First-principles data

1. Cd3Zn5S8 [P3m1], on the lattice of Mg3Zn5S8: r2SCANh calculated band gap 2.60 eV
2. Cu2HgSiSe4 [I-42m]: DFT (PBEsol) (remark: without LO-TO splitting) highest zone-center phonon frequency 400 cm⁻¹
3. Mo2Ir intermetallic [I4/mmm]: vdW-DF2 density of states within about 0.2 eV of the Fermi level 0.655 states/eV per atom, mean Fermi velocity 5.033 10⁵ m/s, Drude plasma energy (mean over directions) 5.852 eV, Drude plasma energy (in the basal plane) 6.153 eV, Drude plasma energy (along c) 5.198 eV, resistivity times mean free path, ρλ (mean over directions) 9.472 10⁻¹⁶ Ω m²
4. AgCuAl2S2Te2 [C2]: DFT (PBEsol) volume 23.5 Å³ per atom
5. La2Rh3Ge [R-3m], -4.5% biaxial strain in the (0001) plane: HSE06 hybrid DFT calculated band gap 0.00 eV
6. Sc2Y intermetallic [P6/mmm]: MACE-MPA-0 (machine-learned potential) volume 26.9 Å³ per atom
7. WRu3 intermetallic [P63/mmc]: r2SCAN+SOC formation energy -0.05 eV per atom
8. Ti6PdPt intermetallic [Pm-3], +1.5% (110) biaxial strain: EAM (force field) energy relative to the unstrained cell 2.991 meV/atom, mean in-plane stress, positive in tension 1.817 GPa